According to DFT (PBEsol), orthorhombic BaCaZr2O6 (space group Amm2) (in the unit cell of BaSrZr2O6) (remark: doubtful) has a hole eff. mass (directional harmonic avg.) of 1.828 m0. At the DFT (PBE) level, ScAlN2 (space group R-3m) (+3.6% biaxial strain in the (10-10) plane) shows a hole eff. mass (directional harmonic avg.) of 0.476 m0, a ΔE vs. the undeformed cell of 35.41 meV per atom and an average in-plane stress (σxx + σyy)/2 (tensile > 0) of 14.63 GPa. According to DFT (r2SCAN), tetragonal BaMoS4 (space group I4_1/a) has a hole eff. mass (directional harmonic avg.) of 1.282 m0. According to GFN1-xTB (tight binding), orthorhombic BN (space group Fmm2) (remark: doubtful) has a hole eff. mass (directional harmonic avg.) of 1.358 m0.